Simulation summary

Compound & Symmetry & Case & Theory & Remark & Result \\
\hline
(0 0 1)-oriented BaMg$_2$Au surface & Cmcm & 16.8 Å film & PBEsol+D3 & - & average DOS within approximately ±0.2 eV of the Fermi level 0.574 states/eV per atom \\
V$_5$RuGe$_2$ & P$\bar{4}$m2 & Fe$_\text{Ru}$ center, 1 in 4 & r²SCAN+rVV10 & - & average DOS within approximately ±0.4 eV of the Fermi level 0.577 states/eV per atom \\
Sc$_4$O & Pm$\bar{3}$m & Hf$_\text{Sc}$ center (12-fold site), 1 in 32 & r2SCAN & - & average DOS within approximately ±0.4 eV of the Fermi level 1.354 states/eV per atom \\
TaMoS$_3$Te & P2/m & Sb$_\text{Mo}$ center, 1 in 4 & r²SCAN+D3(BJ) & - & substitutional energy 3.86 eV \\
(0 1 0)-oriented Ta$_4$Ga$_2$N surface & Pbam & 14.7 Å film & SevenNet-l3i5 (machine-learned potential) & - & γ$_{surf}$ 2.33 J m⁻² \\
ordered Mg$_{0.375}$Cd$_{0.375}$Zn$_{0.25}$S & P$\bar{4}$ & neutral Zn$_\text{i}$ center, 32-atom cell & PBEsol+D3(BJ) & - & theoretical largest energy gap near the Fermi level 0.938 eV; theoretical E$_{gap}$ (HOMO-LUMO) 0.383 eV \\
Cu$_3$Ru$_3$Nb$_2$ & P$\bar{3}$m1 & - & OFR2 & - & average DOS within approximately ±0.4 eV of the Fermi level 0.590 states/eV per atom \\
RhTeBr & - & S substituting for Br in a sheet, 1 in 12 & HSE06 & - & electron affinity 4.96 eV \\
(11$\bar{2}$0)-oriented RuRh$_2$ surface & P$\bar{3}$m1 & 4.0 Å film & HSE06 & - & average DOS within approximately ±0.2 eV of the Fermi level 0.793 states/eV per atom \\
BaScP$_2$O$_8$ & P$\bar{3}$m1 & neutral V$_\text{O}$ center (3-fold site), 36-atom cell & r2SCAN & - & mean radial displacement of the defect's first coordination shell (positive outward) 0.374 angstrom; maximum host-atom displacement 0.501 angstrom \\
ordered Ba$_{0.5}$Ca$_{0.5}$S & P6$_3$/mmc & - & vdW-DF3-opt2 & - & theoretical largest energy gap near the Fermi level 1.923 eV; theoretical E$_{gap}$ (HOMO-LUMO) 1.923 eV \\
Sc$_2$NiAs & Amm2 & - & PBEsol & - & bulk modulus B$_0$ 112 GPa \\
Au$_4$AgIn & C2/m & - & WC & - & average DOS within approximately ±0.4 eV of the Fermi level 0.294 states/eV per atom \\
Ti$_5$ZnSb$_2$ & I4/mcm & - & PET-OMAD-S (machine-learned potential) & without LO-TO splitting & top zone-centre optical mode 330 cm-1 \\
Sc5Se4S & I4/m & (100) surface, 8.5 Å film & r²SCAN+SOC & - & average DOS within approximately ±0.2 eV of the Fermi level 0.652 states/eV per atom \\
(1 0 0)-oriented MoCoNi$_2$ surface & I4/mmm & 7.0 Å film & HSE06 & - & work function φ 4.59 eV \\
ordered Cs$_{1.5}$Rb$_{0.5}$CuP & Pm & neutral V$_\text{Rb}$ center, 32-atom cell & r²SCAN+D4 & doubtful: the moment doesn't fit the electron count, so bands are partly filled on this k-mesh & total spin magnetic moment of the cell 0.841 Bohr magnetons; maximum site-projected spin moment 0.047 Bohr magnetons \\
(0001)-oriented CmCl$_3$ surface & P6$_3$/m & 10.3 Å film & HSE06 & - & maximum site-projected spin moment 6.784 Bohr magnetons \\
LaYAl$_2$ & P4/mmm & In$_\text{Al}$ center, 1 in 16 & r2SCAN & - & a-axis length 3.717 angstrom; c-axis length 7.439 angstrom; average of the 13 shortest interatomic distances from the doping site 3.408 angstrom; atomic volume change ΔΩ/Ω$_0$ 0.866 % \\
Hf$_2$Zr$_5$TaN$_8$ & P1 & - & HSE03 & - & average DOS within approximately ±0.4 eV of the Fermi level 0.228 states/eV per atom \\
Nb$_6$Mo$_5$Cu & Immm & - & PBEsol & - & Debye temperature derived from elastic moduli 388.8 K \\
(10$\bar{1}$0)-oriented LaRuIn surface & P$\bar{6}$2m & 12.9 Å film & HISS & - & work function φ 2.64 eV \\
HfNiGa & P$\bar{6}$2m & Li$_\text{Ga}$ center, 1 in 9 & PET-OMat-S (machine-learned potential) & - & substitutional energy 1.18 eV \\
(11$\bar{2}$0)-oriented V$_2$AlC surface & R3m & 4.3 Å film & PBEsol & - & work function φ 4.16 eV \\
(11$\bar{2}$0)-oriented Ti$_2$PdN surface & R$\bar{3}$m & 8.8 Å film & HISS & - & average DOS within approximately ±0.2 eV of the Fermi level 0.381 states/eV per atom \\
SrZn$_3$Ga$_2$ & P6/mmm & neutral V$_\text{Sr}$ center, 36-atom cell & vdW-DF3-opt1 & - & average DOS within approximately ±0.4 eV of the Fermi level 0.352 states/eV per atom \\
PtCu$_3$ & Pm$\bar{3}$m & Li$_\text{Pt}$ center, 1 in 8 & PBEsol & - & substitutional energy 0.27 eV \\
(1 0 0)-oriented Cs$_2$AgAuCl$_2$Br$_4$ surface & I4/mmm & 15.1 Å film & mBEEF & - & electron affinity 5.21 eV \\
Cu$_2$HgSnS$_2$Se$_2$ & C2 & neutral V$_\text{Hg}$ center, 32-atom cell, from the pure elements & HSE06 & doubtful: it includes the strain energy of another functional's geometry & formation energy E$_f$ 2.12 eV \\
Mn$_4$LiCo$_7$Si$_4$ & Amm2 & middle pair & HSEsol & doubtful: it includes the strain energy of another functional's geometry & defect–defect interaction energy (negative if attractive) 0.273 eV \\
(0 1 0)-oriented Cu$_2$CdGeSeTe$_3$ surface & Cm & 4.3 Å film & PBEsol & - & electron affinity 4.24 eV \\
Zn3Si3WO12 & R3 & Ga substituting for Zn, 1 in 6 & HSE06 & - & substitutional energy 0.94 eV \\